Computed values

Pd₈Mn₂Sb (space group C2/m) / r2SCAN / DOS at the Fermi level 0.35 per eV per atom
SnCoTi (space group Pnma) / r2SCAN / DOS at the Fermi level 0.48 per eV per atom
InSc₂Se (space group R3m) / r2SCAN / DOS at the Fermi level 0.56 per eV per atom
Ga₆IrMg₂ (space group P3̄m1) / r2SCAN / DOS at the Fermi level 0.27 per eV per atom
FeVB₃ (space group Cmcm) / r2SCAN / DOS at the Fermi level 0.36 per eV per atom
Al₃CoLa (space group Pnma) / r2SCAN / DOS at the Fermi level 0.56 per eV per atom
Ru₅V₄Ge (space group P4/mmm) / r2SCAN / DOS at the Fermi level 0.87 per eV per atom
Y6Pd2In (space group Immm) / r2SCAN / DOS at the Fermi level 0.66 per eV per atom
Fe4NiPt5 (space group P4/mmm) / r2SCAN / DOS at the Fermi level 0.79 per eV per atom
Ag5Se2F2 (space group C2/m) / r2SCAN / DOS at the Fermi level 0.35 per eV per atom
Ir₂Tb₃Ge₃ (space group Cmcm) / r2SCAN / DOS at the Fermi level 0.39 per eV per atom
Ni₁₂CaB₆ (space group R3̄m) / r2SCAN / DOS at the Fermi level 0.45 per eV per atom